Compound  Space group  Case  observed  Functional  Remark  Result
1T-HfS2  P-3m1  interstitial B  -  HSE06 + a hydrogenic model with r²SCAN's band mass  a lower state may be missing; the guest may have taken a host atom's site; not converged with the cell's size; this method missed its lab check  transition level above valence band (+3/+2) 1.62 eV; transition level below conduction band (+3/+2) 0.21 eV
alpha-quartz SiO2  P3_221, #154  nitrogen at the oxygen position  -  DD-RSH-CAM  the host's gap may be too wide; this method missed its lab check  transition level above valence band (+1/0) 3.51 eV; transition level below conduction band (+1/0) 7.41 eV; transition level above valence band (0/-1) 6.03 eV; transition level below conduction band (0/-1) 4.89 eV
ferroelectric LiNbO3  R3c, #161  lanthanum at the lithium position  -  DD-RSH-CAM  less sure for a partly filled d or f shell  transition level above valence band (+2/+1) 5.00 eV; transition level below conduction band (+2/+1) 1.29 eV
1T-SnS2 (monolayer, free-standing), defect: Y adatom  -  -  -  r²SCAN+rVV10 + spin-orbit coupling  depends on the cell's size; such values missed their lab check  transition level above valence band (0/-1) 2.66 eV; transition level below conduction band (0/-1) -0.70 eV; transition level relative to the vacuum level (0/-1) -4.45 eV
HfZrO4  Pc, #7  platinum at the hafnium position, overall spin moment 1 μB when the defect charge is +1, 0 μB when it is 0  -  DFT-r2SCAN  this method missed its lab check  transition level above valence band (+1/0) 0.48 eV; transition level below conduction band (+1/0) 3.99 eV
bromellite (BeO)  -  hydrogen at the oxygen position  -  DD-RSH-CAM  the carriers may be the host's own; the host's gap may be too wide; this method missed its lab check  transition level above valence band (+1/-1) 8.64 eV; transition level below conduction band (+1/-1) 3.04 eV
monoclinic ZrO2  P21/c  Re on Zr's site, net spin 2 μB at charge -1 and 1 μB at charge -2, in a metastable form at charge -2  -  HISS  one charge is never the lowest (negative U); this method missed its lab check  transition level above valence band (-1/-2) 6.00 eV; transition level below conduction band (-1/-2) 0.14 eV
wurtzite AlN  P6_3mc, #186  sulfur at the nitrogen position  -  DD-RSH-CAM  a less sure level; may be too shallow; this method missed its lab check  transition level above valence band (+1/0) 5.95 eV; transition level below conduction band (+1/0) 0.45 eV
LiNbO3-type LiTaO3  -  hafnium at the tantalum position  -  r²SCAN with HSE06 band edges + a polaron self-interaction correction  spin-orbit coupling matters here, and is left out; less sure for a partly filled d or f shell; the carriers may be the host's own; a charge may not be stable; the host's gap is unsure; this method missed its lab check  transition level above valence band (+3/0) 0.89 eV; transition level below conduction band (+3/0) 4.55 eV
α-Si3N4  P31c  C on Si's site, on the 6c site with 4 N neighbours at a mean 1.74 Å  -  DD-RSH-CAM  -  transition level above valence band (0/-1) 4.94 eV; transition level below conduction band (0/-1) 2.31 eV; transition level above valence band (-1/-2) 5.51 eV; transition level below conduction band (-1/-2) 1.74 eV
zinc-blende GaP  F-43m  C on P's site  GaP (zincblende, F-43m): defect level above the valence band 0.0543 eV (for C, shallow acceptor, P site)  r²SCAN with HSE06 band edges + a hydrogenic model with r²SCAN's band mass  this method missed its lab check  transition level above valence band (0/-1) 0.06 eV; transition level below conduction band (0/-1) 2.20 eV
monoclinic HfO2  P2_1/c, #14  interstitial molybdenum atom, overall spin moment 1 μB when the defect charge is +5, 2 μB when it is +4  -  DD-r²SCAN  the spin is unsure; an unsure charge correction  transition level above valence band (+5/+4) 1.60 eV; transition level below conduction band (+5/+4) 4.98 eV
in-plane Se divacancy in free-standing puckered monolayer SnSe  -  -  -  dielectric-dependent range-separated hybrid r²SCAN  such values missed their lab check  transition level above valence band (+1/0) 0.78 eV; transition level below conduction band (+1/0) 1.41 eV; transition level relative to the vacuum level (+1/0) -4.30 eV
Zr-for-S substitution in a freestanding 1T-phase ZrS2 monolayer  -  -  -  dielectric-dependent range-separated hybrid r²SCAN  such values missed their lab check  transition level above valence band (+2/+1) 1.48 eV; transition level below conduction band (+2/+1) 1.38 eV; transition level relative to the vacuum level (+2/+1) -6.02 eV
3C-SiC  F-43m, #216  strontium at the carbon position  -  DFT-HSE06  not converged with the cell's size; a charge may not be stable  transition level above valence band (+3/+2) 0.89 eV; transition level below conduction band (+3/+2) 1.34 eV
diamond cubic Si  Fd-3m, #227  zinc–iron defect pair (Zn(Si)–Fe(i)), overall spin moment 4 μB when the defect charge is 0, 3 μB when it is -1  -  HISS  this method missed its lab check  transition level above valence band (0/-1) 0.94 eV; transition level below conduction band (0/-1) 0.48 eV
free-standing 2H-phase MoS2 monolayer with one S atom replaced by NH3  -  -  -  rev-vdW-DF2  such values missed their lab check  transition level above valence band (+2/+1) -0.72 eV; transition level below conduction band (+2/+1) 2.45 eV; transition level relative to the vacuum level (+2/+1) -6.88 eV
an adatom of Ni on free-standing monolayer 1T-SnSe2  -  -  -  dielectric-dependent range-separated hybrid r²SCAN  such values missed their lab check  transition level above valence band (+1/0) 1.34 eV; transition level below conduction band (+1/0) 1.02 eV; transition level relative to the vacuum level (+1/0) -5.70 eV
Os_Mo point defect in suspended monolayer 2H-MoTe2  -  -  -  rev-vdW-DF2  such values missed their lab check  transition level above valence band (+2/+1) -0.20 eV; transition level below conduction band (+2/+1) 1.31 eV; transition level relative to the vacuum level (+2/+1) -5.28 eV; transition level above valence band (+1/0) 0.31 eV; transition level below conduction band (+1/0) 0.80 eV; transition level relative to the vacuum level (+1/0) -4.77 eV
Pb2ZrTiO6  R3m, #160  cerium at the lead position, site 3a, first coordination shell 9 × O, average site–O distance 2.77 Å  -  r²SCAN with HSE06 band edges  less sure for a partly filled d or f shell; the host's gap is unsure; not checked against measurements  transition level above valence band (+2/+1) 1.61 eV; transition level below conduction band (+2/+1) 2.27 eV
I on Se's site in free-standing monolayer 2H-WSe2  -  -  -  r²SCAN+rVV10  such values missed their lab check  transition level above valence band (+1/0) 1.09 eV; transition level below conduction band (+1/0) 0.62 eV; transition level relative to the vacuum level (+1/0) -4.26 eV; transition level above valence band (0/-1) 1.87 eV; transition level below conduction band (0/-1) -0.17 eV; transition level relative to the vacuum level (0/-1) -3.47 eV
Si adatom on a freestanding 2H-MoSe2 monolayer  -  -  -  dielectric-dependent range-separated hybrid r²SCAN  the defect holds the carrier little better than the perfect sheet does; the same atoms are lower as another defect; such values missed their lab check  transition level above valence band (0/-1) 2.46 eV; transition level below conduction band (0/-1) -0.02 eV; transition level relative to the vacuum level (0/-1) -3.53 eV
alpha-Al2O3  -  gallium at the aluminum position, overall spin moment 1 μB when the defect charge is -1, 0 μB when it is -2  -  DFT-r2SCAN  one charge is never the lowest (negative U); this method missed its lab check  transition level above valence band (-1/-2) 6.45 eV; transition level below conduction band (-1/-2) 0.70 eV
WO3  P2_1/c, #14  interstitial arsenic atom  -  r²SCAN with HSE06 band edges + a hydrogenic model with r²SCAN's band mass  a lower state may be missing; the host's gap is unsure  transition level above valence band (+3/+2) 3.00 eV; transition level below conduction band (+3/+2) 0.11 eV; transition level above valence band (+2/+1) 3.05 eV; transition level below conduction band (+2/+1) 0.05 eV; transition level above valence band (+1/0) 3.09 eV; transition level below conduction band (+1/0) 0.01 eV